* isolated slab with 12 metal-atom layers built from bulk ferroelectric Pca21 Hf0.5Zr0.5O2 in the (011) orientation, c as the polar axis, Hf layers alternating with Zr layers, 37 Å² surface cell with 1 H⁺ bound to the negative side and 1 OH⁻ to the positive side: r²SCAN+rVV10 (remark: not checked against measurements) surface stress f along the 5.25 Å cell axis (f > 0 for tension) -0.02 N/m, surface stress component perpendicular to the 5.25 Å axis (positive in tension) 3.79 N/m, absolute shear surface stress along the 5.25 Å lattice vector 0.04 N/m
* vacuum-separated HfO2 (110) slab containing 5 cation layers and constructed from the monoclinic structure (space group P21/c), clean slab: r²SCAN+rVV10 (remark: not checked against measurements) surface stress f along the 5.25 Å cell axis (f > 0 for tension) -0.43 N/m, surface stress component perpendicular to the 5.25 Å axis (positive in tension) 4.36 N/m, absolute shear surface stress along the 5.25 Å lattice vector 0.08 N/m